Simulation summary

Y$_{8}$P$_{3}$NS$_{4}$ (R$\bar{3}$m) was studied in DFT-r2SCAN, where its bulk modulus B$_{0}$ equals 98 GPa.
CaV$_{2}$F$_{12}$ (P$\bar{1}$) was studied in r²SCAN+rVV10, where its bulk modulus B$_{0}$ equals 18 GPa.
Within DFT-r2SCAN, Y$_{3}$Mg$_{3}$IrPt$_{2}$ (P$\bar{6}$2m) is found to have a bulk modulus B$_{0}$ of 93 GPa.
NbVO$_{4}$ (P2$_{1}$/c) was studied in r²SCAN+U, where its bulk modulus B$_{0}$ equals 219 GPa.
Within DFT-r2SCAN, Ni$_{8}$Ir (I4/mmm) is found to have a bulk modulus B$_{0}$ of 231 GPa.
Yb$_{3}$Ir$_{3}$Ga$_{8}$ (Immm) was studied in DFT-r2SCAN, where its bulk modulus B$_{0}$ equals 97 GPa.
Within DFT-r2SCAN, ZnNi$_{5}$Se$_{8}$ (F$\bar{4}$3m) is found to have a bulk modulus B$_{0}$ of 82 GPa.
Within r²SCAN+U, BaCo$_{2}$Si$_{2}$O$_{7}$ (C2/c) is found to have a bulk modulus B$_{0}$ of 66 GPa.
Within DFT-r2SCAN, CaRh$_{2}$P$_{2}$ (P3$_{2}$21) is found to have a bulk modulus B$_{0}$ of 131 GPa.
Within DFT-r2SCAN, Ca$_{3}$Au$_{4}$In (R$\bar{3}$m) is found to have a bulk modulus B$_{0}$ of 60 GPa.
AgPt$_{2}$O$_{6}$ (P$\bar{3}$1m) was studied in DFT-r2SCAN, where its bulk modulus B$_{0}$ equals 122 GPa.
Within DFT-r2SCAN, Sr$_{4}$Zn$_{3}$Ga (Pmm2) is found to have a bulk modulus B$_{0}$ of 28 GPa.
Within r²SCAN+rVV10, KHC$_{4}$O$_{4}$F$_{2}$ (Pbcm) is found to have a bulk modulus B$_{0}$ of 24 GPa.
Within DFT-r2SCAN, Ag$_{3}$IrF$_{6}$ (P2$_{1}$/c) is found to have a bulk modulus B$_{0}$ of 55 GPa.
Y$_{3}$RuIn$_{3}$Ge$_{2}$ (P$\bar{6}$2m) was studied in DFT-r2SCAN, where its bulk modulus B$_{0}$ equals 88 GPa.
Within r²SCAN+rVV10, TaNTe (R$\bar{3}$m) is found to have a bulk modulus B$_{0}$ of 64 GPa.